At the rMS-RPBEl level, the (0001) surface plane of intermetallic IrAl₃ (No. 194) (15.5 Å thick film) shows a density of states within about 0.2 eV of the Fermi energy of 0.482 states/eV per atom. According to PBEsol, yttrium gallium telluride (Y₂GaTe) (No. 166) (remark: without LO-TO splitting) has a highest Γ-point phonon frequency of 201 1/cm. At the PBEsol+DMFT level, the Nᵢ⁰ defect in titanium niobium tungsten nitride (TiNbW₂N₄) (No. 38) (24-atom supercell) shows a largest lasting magnetic moment of any d shell in the paramagnetic regime of 0.054 μB and a maximum short-time (τ = 0) d-shell moment of 1.593 μB. At the HSE06 level, a (110) thin film of intermetallic BaSrIn (thickness ~14 Å, Ca replacing the outermost Ba atoms) shows a theoretical energy gap of 0.00 eV. According to r²SCAN, a neutral Mg-on-Al antisite (site 2 of 3) in Ca2MgAu3Al4 (P-4m2) (30-atom cell) has a density of states within about 0.4 eV of the Fermi energy of 0.466 states/eV per atom. At the PBEsol level, hafnium molybdenum platinum silicide (Hf₂MoPtSi₂) (No. 26) shows a volume of 16.1 Å3/atom. According to HSE06, TaTiRu6 (Pmm2) has a density of states within about 0.4 eV of the Fermi energy of 0.701 states/eV per atom. According to r²SCAN, the (101) surface plane of intermetallic CuAl₅ (No. 123) (13.6 Å thick film) (remark: doubtful) has a density of states within about 0.2 eV of the Fermi energy of 0.315 states/eV per atom. According to N12, Ir₂P₃N (No. 4) has a hole effective mass (harmonic mean over directions) of 0.302 mₑ and a formation energy referenced to the P21/c phases of IrN₂ and IrP₂ of 136.7 meV/atom. At the vdW-DF2 level, intermetallic Pt₁₂Sn₃Pb (No. 229) shows a density of states within about 0.4 eV of the Fermi energy of 0.435 states/eV per atom and a formation energy referenced to the Pm3̄m phases of Pt₃Sn and Pt₃Pb of 0.953 meV/atom. According to OFR2, intermetallic Ba₈Mg (No. 139) has a density of states within about 0.2 eV of the Fermi energy of 1.325 states/eV per atom. At the HSE06 level, the (110) surface of Au2Zn2Al (Cmc21) (12.5 Å film) shows a theoretical energy gap of 0.00 eV. According to r²SCAN, Ag substituting for Zn in rock-salt ZnO (Fm-3m) (1 in 16) has a lattice parameter a of 4.295 Å, an average distance from the dopant site to its 6 nearest neighbors of 2.284 Å and a volume change per atom of 1.927 %. At the HSE06 level, intermetallic TaNb₂ (No. 65) shows a density of states within about 0.4 eV of the Fermi energy of 1.159 states/eV per atom. At the r²SCAN level, the (101̄0) surface plane of intermetallic La₃NiSn (No. 194) (6.4 Å thick film) shows a work function φ of 3.09 eV. At the LDA level, the (100) surface plane of ordered In₀.₇₅Ga₀.₂₅P (No. 121) (14.4 Å thick film) (remark: doubtful: it includes the strain energy of another functional's geometry) shows a γ_surf of 1.12 J m-2. At the PBEsol level, intermetallic Sc₈CoAu₅Cu₂ (No. 139) shows a magnetic moment per atom of 0.02 μB per atom. At the r2SCAN+SOC level, the Si_Ge⁰ defect (site 5 of 7) in ordered Ge₁.₇₅Si₀.₂₅C (No. 156) (36-atom supercell) shows a density of states within about 0.4 eV of the Fermi energy of 0.173 states/eV per atom. According to r²SCAN, CuCdBi (F-43m) has a density of states within about 0.4 eV of the Fermi energy of 0.334 states/eV per atom. According to MACE-MPA-0 (machine-learned potential), the (001) surface of Sc6FeZn5 (Immm) (13.7 Å film) has a γ_surf of 1.20 J m-2. At the r²SCAN level, the (001) surface of Ta3Nb8 (C2/m) (12.4 Å film) shows a work function φ of 3.77 eV. According to r²SCAN, the Vac_Pd⁰ defect in intermetallic SrMgPd₂Ga (No. 119) (vs. pure elements, 25 atoms/cell) has an E_form of 1.55 eV. According to PBEsol, Heusler InCo₂Fe has a magnetic moment per atom of 1.28 μB per atom. At the rev-vdW-DF2 level, the Vac_Rh⁰ defect (8-fold site) in intermetallic RuRh₂NiAl₄ (No. 99) (32-atom supercell) shows a density of states within about 0.4 eV of the Fermi energy of 0.364 states/eV per atom.